## gaseous InCl3(thf)⁺, doublet, cation of: trichloro(tetrahydrofuran)indium
ωB97X-D3(BJ) results
highest Hirshfeld spin population on one Cl atom: 0.50
Hirshfeld spin population on the tetrahydrofuran ligand: 0.00

## gaseous WCl5(NCO)⁺, doublet, cation of: pentachloro(isocyanato)tungsten
ωB97X-D3(BJ) results
highest Hirshfeld spin population on one Cl atom: 0.50
Hirshfeld spin population on the isocyanato ligand: 0.00

## gaseous AlCl2(NHtBu)⁻, doublet, anion of: (tert-butylamido)dichloroaluminium
ωB97X-D3(BJ) results
highest Hirshfeld spin population on one Cl atom: 0.08
Hirshfeld spin population on the tert-butylamido ligand: 0.10

## gaseous SiCl3(NEtMe)⁻, doublet, anion of: trichloro(ethylmethylamino)silane
ωB97X-D3(BJ) results
highest Hirshfeld spin population on one Cl atom: 0.20
Hirshfeld spin population on the ethylmethylamido ligand: 0.05

## gaseous AlCl3(py)⁺, doublet, cation of: trichloro(pyridine)aluminium
ωB97X-D3(BJ) results
highest Hirshfeld spin population on one Cl atom: 0.49
Hirshfeld spin population on the pyridine ligand: 0.00

## gaseous ZrCl3Br⁺, doublet, cation of: bromotrichlorozirconium
ωB97X-D3(BJ) results
highest Hirshfeld spin population on one Cl atom: 0.33
Hirshfeld spin population on the Br atom: 0.67

## gaseous CoCl2Br⁺, quartet, rearranged, cation of: bromodichlorocobalt
ωB97X-D3(BJ) results
highest Hirshfeld spin population on one Cl atom: 0.21
Hirshfeld spin population on the Br atom: 0.06

## gaseous ZrCl4(SMe2)⁻, doublet, anion of: tetrachloro(dimethyl sulfide)zirconium
ωB97X-D3(BJ) results
highest Hirshfeld spin population on one Cl atom: 0.06
Hirshfeld spin population on the dimethyl sulfide ligand: 0.05

## gaseous SnCl3(OSiH3)⁻, doublet, anion of: trichloro(siloxo)tin
ωB97X-D3(BJ) results
highest Hirshfeld spin population on one Cl atom: 0.22
Hirshfeld spin population on the siloxo ligand: 0.03

## gaseous GeCl3(NHtBu)⁻, doublet, anion of: (tert-butylamino)trichlorogermane
ωB97X-D3(BJ) results
highest Hirshfeld spin population on one Cl atom: 0.21
Hirshfeld spin population on the tert-butylamido ligand: 0.05

## gaseous TaCl4(NHMe)⁻, doublet, anion of: tetrachloro(methylamido)tantalum
ωB97X-D3(BJ) results
highest Hirshfeld spin population on one Cl atom: 0.07
Hirshfeld spin population on the methylamido ligand: 0.06

## gaseous WCl5(NEtMe)⁺, doublet, cation of: pentachloro(ethylmethylamido)tungsten
ωB97X-D3(BJ) results
remark: the ion is at best metastable
highest Hirshfeld spin population on one Cl atom: 0.04
Hirshfeld spin population on the ethylmethylamido ligand: 0.93

## gaseous GaCl2(OH)⁻, doublet, anion of: dichloro(hydroxo)gallium
ωB97X-D3(BJ) results
highest Hirshfeld spin population on one Cl atom: 0.11
Hirshfeld spin population on the hydroxo ligand: 0.09

## gaseous WCl5(AsH3), name: (arsine)pentachlorotungsten
ωB97X-D3(BJ) results
highest Hirshfeld spin population on one Cl atom: 0.09
Hirshfeld spin population on the arsine ligand: 0.01

## gaseous SiCl3(OSiMe3)⁻, doublet, anion of: trichloro(trimethylsiloxy)silane
ωB97X-D3(BJ) results
highest Hirshfeld spin population on one Cl atom: 0.19
Hirshfeld spin population on the trimethylsiloxo ligand: 0.03

## gaseous SiCl2(SMe), name: dichloro(methanethiolato)silicon
ωB97X-D3(BJ) results
highest Hirshfeld spin population on one Cl atom: 0.11
Hirshfeld spin population on the methanethiolato ligand: 0.17